At the DFT (r2SCAN) level, orthorhombic erbium osmium boride ErOsB4 (space group Pbam) (remark: 4f levels left out) shows a computed band gap of 0.0 eV.
According to DFT (r2SCAN), orthorhombic Sr2AuGa3 intermetallic (space group Pmm2) has a formation energy of -0.6 eV/atom.
According to r²SCAN+rVV10, triclinic sodium indium tin bromide NaInSn2Br6 (space group P1) has an energy above hull of 49 meV/atom, a cohesive energy of 2.92 eV/atom, a density of 4.23 g/cm³ and a formation energy with spin-orbit coupling of -0.954 eV/atom.
According to r²SCAN+rVV10, triclinic C12H10CoN8 (space group P-1) has an effective density of valence states at 300 K of 7.2e+20 per cm³ and a distance to the next valence band of its spin of 0.08 eV.